DFT results

compound, case, method, remark, result
Pca2_1 HfO2 (011) slab in vacuum (8 cation layers), "polar axis c, with 2 H2O taken up on each face per 37 Å² cell", one-shot HSE06 on r2SCAN+rVV10 orbitals and geometries, not checked against measurements; sensitive to the arrangement of H; the k-mesh can miss a band edge, E_vac − E_CBM(bulk) at the positive polar face -0.83 eV; bulk-referenced electron affinity (negative polarization face) 1.61 eV
Pca2_1 ZrO2 (100) slab in vacuum (6 cation layers), "polar axis c, 2×1 cell, bare", one-shot HSE06 on r2SCAN+rVV10 orbitals and geometries, not checked against measurements; the k-mesh can miss a band edge, E_vac − E_CBM(bulk) averaged over both faces 2.92 eV